Computed values

Q: What does r2SCAN ΔSCF give for an In atom (with a share of the trapped electrons; neighbours O at 2.14, 2.22 and 2.39 Å; nearest metal Ga at 3.22 Å; 4.11 Å from the defect) at interstitial H (charge -1; as a hydroxyl; nearest metals Ga at 2.3 Å, Ga at 2.5 Å, In at 2.7 Å, In at 2.9 Å and Ga at 2.9 Å) in a-InGaZnO4 (cooling rate 3 K/ps) (remark: not checked against measurements; a learned potential made the glass; it may ionize in a larger cell; metals trap two of the electrons, and in HSE06 such forms are almost never as stable as charge +1; includes a lasting rearrangement of the glass; without the cell's charged background, about 0.2 eV higher per unit of positive charge)?
A: The core-level In 3d binding-energy shift (relative to its element's mean in the defect-free film) is -0.98 eV.

Task: estimate the HSE06 ΔSCF on r2SCAN+rVV10 geometries result for an O atom (bonded to C and Si of the surface) of reacted atomic O (turned into CH3O (with CH3 from the slab, on Si)) on amorphous SiO2 with 4.1 Si-CH3 per nm² (coverage 0.69 per nm²) (remark: its lab check passed, but had no case like this; one small patch, and a learned potential made the glass; other products may be lower).
Answer: core-level O 1s binding energy (from the vacuum level of the adsorbate-free surface, calibrated to one measured line) 537.23 eV and core-level O 1s binding-energy shift (relative to the substrate's own line) -0.05 eV

Q: What does r2SCAN+rVV10 give for polar orthorhombic ZrO2 with Ti substituting for 25% of the cations (stress-free cell, one SQS of composition Zr24Ti8O64, uniform +P to -P reversal, polar ↔ spacer layers)?
A: The volume per cation site (at the transition state) is 34.74 Å³ and the theoretical band gap (at the transition state) is 3.60 eV.

Task: estimate the rev-vdW-DF2 result for Ru(CH2CHCH) adsorbed on Ru(0001).
Answer: shortest bond from adsorbate Ru to surface Ru 2.32 Å, shortest bond from adsorbate C to surface Ru 2.02 Å, shortest bond from adsorbate H to surface Ru 1.89 Å, longest C-H bond length within the adsorbate 1.19 Å, longest C-C bond length within the adsorbate 1.46 Å and Ru-C bond length within the adsorbate 2.07 Å

Task: estimate the transition-state theory on r2SCAN+rVV10 result for the reaction hexyne → C6H10* (in which its C bonds to the surface's O; hexyne = 3-hexyne) on hydroxylated monoclinic ZrO2(-111) with 4.5 bridging OH nm⁻² (1.33 nm² surface unit cell, gas-phase pressure of 10 Pa) (remark: this method missed its lab check on sticking probabilities; the product can fall back, so it assumes a further step that takes 1 s; with estimated vibrations).
Answer: log10 of the net rate per site in s⁻¹, ignoring competing reactions (150 °C) -10.5, log10 of the net rate per site in s⁻¹, ignoring competing reactions (250 °C) -11.4, log10 of the net rate per site in s⁻¹, ignoring competing reactions (350 °C) -12.0 and log10 of the net rate per site in s⁻¹, ignoring competing reactions (450 °C) -12.4

Task: estimate the r2SCAN-D4//ωB97X-D3(BJ) result for NH2⁻ formation from gaseous Ta(NH2)4 by electron-induced ion-pair dissociation, leaving Ta(NH2)3⁺ (remark: not checked against measurements).
Answer: thermochemical threshold energy at 0 K 8.73 eV

Q: What does LAK give for Cs5Cd2Tl11 in Amm2 (r2SCAN structure, axes a < c < b)?
A: The product ρλ of resistivity and mean free path (constant mean free path, along a) is 24.6 ×10⁻¹⁶ Ω m², the product ρλ of resistivity and mean free path (constant mean free path, along b) is 238 ×10⁻¹⁶ Ω m², the product ρλ of resistivity and mean free path (constant mean free path, along c) is 357 ×10⁻¹⁶ Ω m² and the product ρλ of resistivity and mean free path (constant mean free path, from the conductivity's mean over directions) is 63.0 ×10⁻¹⁶ Ω m².

Task: estimate the r2SCAN on r2SCAN+rVV10 geometries result for a vacancy of oxygen at the 180-degree domain wall on (010) in polar orthorhombic (Pca21) HfO2 (+2 charge state, 4-coordinated O site, defect position (0.25, 0.25, 0.25) in the nonpolar parent cell, 1 defect/53 Å² of wall, tetragonal mode changing sign across the wall with polar layers in register, local Pbca structure) (remark: not checked against measurements; uncorrected for its images' field, which can attract the wall).
Answer: size of its energy difference between the two domains 0.000 eV

Task: estimate the rev-vdW-DF2 on r2SCAN+rVV10 geometries result for the reaction Si-H + H2S → Si-SH + H2 of one molecule with one Si-H bond in hydrogenated amorphous silicon carbonitride (SiCN:H) with 39% H (modelled as Si36N22C28H54) (at one 1.5 Å bond picked for a low product, with the attacked Si bonded to 1 H, 1 N and 2 C, and the leaving H to 1 Si) (remark: barely checked against measurements; the glass is a bond-switching model; probably about 0.2 eV too low, to judge by coupled cluster on molecules).
Answer: transition-state energy (relative to the free gas and the empty glass) 1.65 eV and activation barrier (from the molecule's lowest state beside the bond) 2.09 eV

Task: estimate the transition-state theory on HSE06-D3(BJ)//r2SCAN+rVV10 result for the reaction I* + H* → HI(g) (recombinative desorption) at two bonded surface atoms (Ge-I and Ge-H) on Si(110) with H termination away from the reaction site (1.25 nm² simulation cell) (remark: r2SCAN+rVV10 missed its lab check on barriers; the products lie above the transition state).
Answer: log10 of the rate constant of crossing the barrier in s⁻¹ (400 °C) -1.5, log10 of the rate constant of crossing the barrier in s⁻¹ (600 °C) 1.9, log10 of the rate constant of crossing the barrier in s⁻¹ (800 °C) 4.1 and log10 of the rate constant of crossing the barrier in s⁻¹ (1000 °C) 5.6

Q: What does r2SCAN-D4//ωB97X-D3(BJ) give for gaseous norbornadiene (name: bicyclo[2.2.1]hepta-2,5-diene)?
A: The adiabatic ionization energy is 7.92 eV.

Q: What does r2SCAN+rVV10 give for HF adsorbed on bare Rh(111) (coverage 1.01 per nm², intact)?
A: The net Bader charge on the adsorbate is -0.04 e and the work function change on adsorption is 0.05 eV.

Q: What does r2SCAN+rVV10 give for the band of the antisymmetric deformation of CH3 bonded to Al (4 modes per cell) at the reacting site after the step Si-H* + AlMe3 → Si-AlMe2* + CH4 on Si(100)-(2×1), with one H on each dimer atom (1.2 nm² cell) (remark: the product may have lower forms)?
A: The harmonic wavenumber of the band's lowest mode is 1421 cm-1 and the harmonic wavenumber of the band's highest mode is 1435 cm-1.

Task: estimate the HSE06 result for Al-doped ferroelectric HfO2 (Pca21, 6.25% cation substitution, 1.56% of O sites vacant for charge compensation) with dopants filling adjacent (001) cation planes one after another (σ = 0, Hf30Al2O63 supercell) (remark: not checked against measurements).
Answer: theoretical band gap (counting any defect levels) 5.86 eV

Task: estimate the r2SCAN+rVV10 result for polar orthorhombic (Pca21) HfO2 with Be on 3.12% of the cation sites and compensating vacancies on 1.56% of the O sites ((111) film at +2% biaxial strain, one quasi-random Hf31BeO63 cell) (remark: not checked against measurements).
Answer: mean static permittivity (at fixed strain) 23.1, static permittivity normal to the film (at fixed strain) 22.9, mean optical permittivity 4.63, static permittivity along the long axis a (at fixed strain) 19.5, static permittivity along b (at fixed strain) 24.8 and static permittivity along the polar axis c (at fixed strain) 25.0

Q: What does transition-state theory on rev-vdW-DF2//r2SCAN+rVV10 give for the reaction N2H4 → NHNH2* + H* (dissociative adsorption) on Mo(110) with a 0.5 ML p(2×1) O overlayer in threefold hollow sites (1.12 nm² simulation cell) (remark: r2SCAN+rVV10 missed its lab check on barriers)?
A: The log10 of the rate constant of crossing the barrier in s⁻¹ (from the adsorbed state, 100 °C) is 6.6, the log10 of the rate constant of crossing the barrier in s⁻¹ (from the adsorbed state, 200 °C) is 7.9, the log10 of the rate constant of crossing the barrier in s⁻¹ (from the adsorbed state, 300 °C) is 8.8 and the log10 of the rate constant of crossing the barrier in s⁻¹ (from the adsorbed state, 400 °C) is 9.4.